Simulation summary

| compound | space group | theory | remark | formation energy per atom [eV atom⁻¹] |
|---|---|---|---|---|
| Cd4Ga6O12S | I-43m | r2SCAN | - | -1.77 |
| Ca2MgAg4Al3 | P-4m2, No. 115 | r2SCAN | - | -0.24 |
| V4Ni3Co | P4/mmm | r2SCAN | doubtful: it includes the strain energy of another functional's geometry | 0.00 |
| SnMoSe4 | Cm, No. 8 | HSE06 | doubtful: it includes the strain energy of another functional's geometry | -0.24 |